DFT results

Task: estimate the r2SCAN+rVV10 result for Ba2CeAg2S5 [C2/m].
Answer: net moment 0.00 μB per atom

Q: What does PBE give for orthorhombic AsNbSi [Cmcm, No. 63]?
A: The net moment is 0.00 μB per atom.

Q: What does r2SCAN give for AcCuSe2 [P21/c]?
A: The net moment is 0.00 μB per atom.

Q: What does PBE give for orthorhombic B₂RuY [Pnma, No. 62]?
A: The net moment is 0.00 μB per atom.

Q: What does rev-vdW-DF2 give for vacancy-ordered double perovskite cesium zirconium bromide?
A: The net moment is 0.00 μB per atom.

Q: What does HSE06+D3 give for monoclinic CuGa₂O₄Tl [C2, No. 5]?
A: The net moment is 0.00 μB per atom.

Task: estimate the r2SCAN result for orthorhombic Li₂S₂Zn [Fdd2, No. 43].
Answer: net moment 0.00 μB per atom

Q: What does PBE give for orthorhombic Au₃BaCa₂ [Cmcm, No. 63]?
A: The net moment is 0.00 μB per atom.

Task: estimate the r2SCAN result for trigonal Ba₅O₁₅Sb₂Ta₂ [P3̄m1, No. 164].
Answer: net moment 0.00 μB per atom

Task: estimate the r2SCAN result for rhombohedral CaN₂Sn [R3̄m, No. 166].
Answer: net moment 0.00 μB per atom

Task: estimate the r2SCAN+rVV10 result for rhombohedral LaLuSb₂ [R3̄m, No. 166].
Answer: net moment 0.00 μB per atom

Q: What does r2SCAN give for K2Be3S4 [Ibam]?
A: The net moment is 0.00 μB per atom.

Q: What does PBE give for CrB-type strontium monogermanide?
A: The net moment is 0.00 μB per atom.

Task: estimate the r2SCAN result for hexagonal Al₆GdHo [P6̄m2, No. 187] (remark: 4f moments left out).
Answer: net moment 0.00 μB per atom

Task: estimate the r2SCAN result for tetragonal Al₁₂Co [I4/mmm, No. 139].
Answer: net moment 0.00 μB per atom

Task: estimate the LDA result for matlockite-type neodymium oxychloride (remark: 4f moments left out).
Answer: net moment 0.00 μB per atom

Task: estimate the r2SCAN result for cubic In₃Rh₃Sn₄ [Im3̄m, No. 229].
Answer: net moment 0.00 μB per atom

Q: What does PBE give for Ba2Mo3RuP4 [P42/mcm]?
A: The net moment is 0.00 μB per atom.

Task: estimate the r2SCAN result for orthorhombic ordered Mg₀.₅Zn₀.₅O [Pmmn, No. 59].
Answer: net moment 0.00 μB per atom

Task: estimate the r2SCAN result for tetragonal Au₂Hf₄NaRh₃ [P4/mmm, No. 123].
Answer: net moment 0.00 μB per atom

Task: estimate the r2SCAN result for wurtzite gallium phosphide [P6₃mc, No. 186].
Answer: net moment 0.00 μB per atom

Q: What does r2SCAN give for trigonal As₂Cu₂GdLi [P3̄m1, No. 164] (remark: the magnetic order is undecided)?
A: The net moment is 1.17 μB per atom.

Q: What does r2SCAN+rVV10 give for monoclinic bismuth sulfochloride (BiSCl) [P2₁/m, No. 11]?
A: The net moment is 0.00 μB per atom.

Q: What does r2SCAN give for B2 InPd?
A: The net moment is 0.00 μB per atom.

Task: estimate the r2SCAN+rVV10 result for triclinic CsInO₆Ti₂ [P1̄, No. 2].
Answer: net moment 0.00 μB per atom

Task: estimate the PBEsol result for cubic Laves phase Au₂Bi.
Answer: net moment 0.00 μB per atom

Task: estimate the PBE result for monoclinic ScTe₄Zr [P2/m, No. 10].
Answer: net moment 0.00 μB per atom

Q: What does r2SCAN give for SrThN2 [R-3m]?
A: The net moment is 0.00 μB per atom.

Task: estimate the r2SCAN+rVV10 result for cubic GePtTh [F4̄3m, No. 216].
Answer: net moment 0.00 μB per atom

Q: What does r2SCAN+rVV10 give for orthorhombic dicesium disulfide (Cs₂S₂) [Immm, No. 71]?
A: The net moment is 0.00 μB per atom.

Q: What does r2SCAN give for hexagonal YAlO3 [P63/mmc]?
A: The net moment is 0.00 μB per atom.

Task: estimate the r2SCAN+D4 result for hexagonal titanium disulfide (TiS₂) [P6₃mc, No. 186].
Answer: net moment 0.00 μB per atom